Computed values

r2SCAN meta-GGA run on Co2 Pt5 Rh5 in C2/m (remark: metallic, and in good metals electrons carry most of the heat) finished: B/G = 2.17, longitudinal sound velocity = 5.01 km s⁻¹, speed of sound (transverse waves) = 2.68 km s⁻¹, average speed of sound = 2.99 km s⁻¹, T_D = 368 K, minimum lattice thermal conductivity = 0.99 W m-1 K-1
r2SCAN meta-GGA run on W2Cr in Cmcm (remark: metallic, and in good metals electrons carry most of the heat) finished: B/G = 2.07, longitudinal sound velocity = 5.56 km s⁻¹, speed of sound (transverse waves) = 3.02 km s⁻¹, average speed of sound = 3.36 km s⁻¹, T_D = 411 K, minimum lattice thermal conductivity = 1.1 W m-1 K-1
r2SCAN meta-GGA run on Ca2 Ga1 Pt4 Si3 in P-4m2 (remark: metallic, and in good metals electrons carry most of the heat) finished: B/G = 6.43, longitudinal sound velocity = 4.12 km s⁻¹, speed of sound (transverse waves) = 1.48 km s⁻¹, average speed of sound = 1.68 km s⁻¹, T_D = 192 K, minimum lattice thermal conductivity = 0.58 W m-1 K-1
r²SCAN+rVV10 run on ordered Sr0.625Ca0.375Te in R-3m finished: B/G = 1.56, longitudinal sound velocity = 3.90 km s⁻¹, speed of sound (transverse waves) = 2.29 km s⁻¹, average speed of sound = 2.54 km s⁻¹, T_D = 231 K, minimum lattice thermal conductivity = 0.44 W m-1 K-1
r2SCAN meta-GGA run on Cs1 Ga2 O16 P5 in Pc finished: B/G = 1.57, longitudinal sound velocity = 5.73 km s⁻¹, speed of sound (transverse waves) = 3.36 km s⁻¹, average speed of sound = 3.73 km s⁻¹, T_D = 464 K, minimum lattice thermal conductivity = 1.2 W m-1 K-1
r2SCAN meta-GGA run on Ir1 K3 O6 Pb1 in R-3c finished: B/G = 1.77, longitudinal sound velocity = 3.97 km s⁻¹, speed of sound (transverse waves) = 2.25 km s⁻¹, average speed of sound = 2.50 km s⁻¹, T_D = 294 K, minimum lattice thermal conductivity = 0.73 W m-1 K-1
r²SCAN+rVV10 run on O1 S1 Sb2 Se1 in C2/m finished: B/G = 1.47, longitudinal sound velocity = 3.27 km s⁻¹, speed of sound (transverse waves) = 1.95 km s⁻¹, average speed of sound = 2.16 km s⁻¹, T_D = 226 K, minimum lattice thermal conductivity = 0.50 W m-1 K-1
r2SCAN meta-GGA run on Bi6 Ca4 O13 in Amm2 finished: B/G = 2.21, longitudinal sound velocity = 3.79 km s⁻¹, speed of sound (transverse waves) = 2.01 km s⁻¹, average speed of sound = 2.25 km s⁻¹, T_D = 264 K, minimum lattice thermal conductivity = 0.68 W m-1 K-1
r2SCAN meta-GGA run on Hf2AsPS2 in Imm2 (remark: metallic, and in good metals electrons carry most of the heat) finished: B/G = 1.50, longitudinal sound velocity = 5.33 km s⁻¹, speed of sound (transverse waves) = 3.17 km s⁻¹, average speed of sound = 3.51 km s⁻¹, T_D = 396 K, minimum lattice thermal conductivity = 0.94 W m-1 K-1
r2SCAN meta-GGA run on Au1 Ba6 N1 Pt2 in R3 (remark: metallic, and in good metals electrons carry most of the heat) finished: B/G = 2.84, longitudinal sound velocity = 2.59 km s⁻¹, speed of sound (transverse waves) = 1.27 km s⁻¹, average speed of sound = 1.42 km s⁻¹, T_D = 128 K, minimum lattice thermal conductivity = 0.26 W m-1 K-1
r2SCAN meta-GGA run on K2 Mg1 O6 Pt2 in C2/m finished: B/G = 1.94, longitudinal sound velocity = 4.94 km s⁻¹, speed of sound (transverse waves) = 2.73 km s⁻¹, average speed of sound = 3.04 km s⁻¹, T_D = 378 K, minimum lattice thermal conductivity = 1.0 W m-1 K-1
r2SCAN meta-GGA run on Ga1 In2 Sr6 in Fmmm (remark: metallic, and in good metals electrons carry most of the heat) finished: B/G = 1.47, longitudinal sound velocity = 3.18 km s⁻¹, speed of sound (transverse waves) = 1.90 km s⁻¹, average speed of sound = 2.10 km s⁻¹, T_D = 183 K, minimum lattice thermal conductivity = 0.33 W m-1 K-1